First-principles data

According to r²SCAN, AsMnNi₅ in P4/mmm has an absorption of a small sphere in water (400 to 700 nm) of 15 μm²/μm³ and an absorption of a small sphere in water (700 to 1350 nm) of 3.9 μm²/μm³. At the r²SCAN level, Gd₂Ge₂In in P4/mbm shows an absorption of a small sphere in water (400 to 700 nm) of 12 μm²/μm³ and an absorption of a small sphere in water (700 to 1350 nm) of 4.7 μm²/μm³. At the r²SCAN level, AlCaMg₁₄ in Amm2 shows an absorption of a small sphere in water (400 to 700 nm) of 7.2 μm²/μm³ and an absorption of a small sphere in water (700 to 1350 nm) of 1.3 μm²/μm³. At the r²SCAN level, Au₄CuY₅ in P4/mmm shows an absorption of a small sphere in water (400 to 700 nm) of 30 μm²/μm³ and an absorption of a small sphere in water (700 to 1350 nm) of 6.1 μm²/μm³. According to r²SCAN, IrMg₅Pt₄ in P4/mmm has an absorption of a small sphere in water (400 to 700 nm) of 21 μm²/μm³ and an absorption of a small sphere in water (700 to 1350 nm) of 3.6 μm²/μm³. According to r²SCAN, BaMg₅Si₃ in Cmcm has an absorption of a small sphere in water (400 to 700 nm) of 8.1 μm²/μm³ and an absorption of a small sphere in water (700 to 1350 nm) of 1.7 μm²/μm³. At the r²SCAN level, Ho₂In₈Rh in P4/mmm shows an absorption of a small sphere in water (400 to 700 nm) of 13 μm²/μm³ and an absorption of a small sphere in water (700 to 1350 nm) of 4.0 μm²/μm³. According to r²SCAN, AuGeS in Pca2₁ has an absorption of a small sphere in water (400 to 700 nm) of 14 μm²/μm³ and an absorption of a small sphere in water (700 to 1350 nm) of 5.2 μm²/μm³. At the r²SCAN level, NiSr₄ in Pm-3m shows an absorption of a small sphere in water (400 to 700 nm) of 46 μm²/μm³ and an absorption of a small sphere in water (700 to 1350 nm) of 6.8 μm²/μm³. According to r²SCAN, Ni8Si in I4/mmm has an absorption of a small sphere in water (400 to 700 nm) of 16 μm²/μm³ and an absorption of a small sphere in water (700 to 1350 nm) of 3.6 μm²/μm³. At the r²SCAN level, Sr2AgAu6Al in C2/m shows an absorption of a small sphere in water (400 to 700 nm) of 28 μm²/μm³ and an absorption of a small sphere in water (700 to 1350 nm) of 5.5 μm²/μm³. At the r²SCAN level, AuTa₂Ti in P4mm shows an absorption of a small sphere in water (400 to 700 nm) of 15 μm²/μm³ and an absorption of a small sphere in water (700 to 1350 nm) of 4.7 μm²/μm³. According to r²SCAN, AsAuLaO in P4/nmm has an absorption of a small sphere in water (400 to 700 nm) of 4.2 μm²/μm³ and an absorption of a small sphere in water (700 to 1350 nm) of 14 μm²/μm³. At the r²SCAN level, AlPt₂Y in Pnma shows an absorption of a small sphere in water (400 to 700 nm) of 15 μm²/μm³ and an absorption of a small sphere in water (700 to 1350 nm) of 6.1 μm²/μm³. According to r²SCAN, MgS₄Sc₃ in I4/mmm has an absorption of a small sphere in water (400 to 700 nm) of 41 μm²/μm³ and an absorption of a small sphere in water (700 to 1350 nm) of 9.6 μm²/μm³. According to r²SCAN, Al₄La₃Ni in Pmmn has an absorption of a small sphere in water (400 to 700 nm) of 17 μm²/μm³ and an absorption of a small sphere in water (700 to 1350 nm) of 4.7 μm²/μm³. According to r²SCAN, Ni7Pd in P-6m2 has an absorption of a small sphere in water (400 to 700 nm) of 14 μm²/μm³ and an absorption of a small sphere in water (700 to 1350 nm) of 3.4 μm²/μm³. At the r²SCAN level, HfIn₂ in Pnma shows an absorption of a small sphere in water (400 to 700 nm) of 11 μm²/μm³ and an absorption of a small sphere in water (700 to 1350 nm) of 5.0 μm²/μm³. At the r²SCAN level, AgSn in Cmcm shows an absorption of a small sphere in water (400 to 700 nm) of 11 μm²/μm³ and an absorption of a small sphere in water (700 to 1350 nm) of 2.4 μm²/μm³. At the r²SCAN level, HfRh₂Si in Cmcm shows an absorption of a small sphere in water (400 to 700 nm) of 13 μm²/μm³ and an absorption of a small sphere in water (700 to 1350 nm) of 4.4 μm²/μm³. At the r²SCAN level, CaGa₂Ni₂ in I4/mmm shows an absorption of a small sphere in water (400 to 700 nm) of 24 μm²/μm³ and an absorption of a small sphere in water (700 to 1350 nm) of 5.8 μm²/μm³. According to r²SCAN, MnTa₈ in I4/mmm has an absorption of a small sphere in water (400 to 700 nm) of 16 μm²/μm³ and an absorption of a small sphere in water (700 to 1350 nm) of 4.5 μm²/μm³. At the r²SCAN level, AlGa₈Pt₆ in R-3 shows an absorption of a small sphere in water (400 to 700 nm) of 14 μm²/μm³ and an absorption of a small sphere in water (700 to 1350 nm) of 8.0 μm²/μm³. According to r²SCAN, Mg₅Y in P-62m has an absorption of a small sphere in water (400 to 700 nm) of 13 μm²/μm³ and an absorption of a small sphere in water (700 to 1350 nm) of 3.7 μm²/μm³.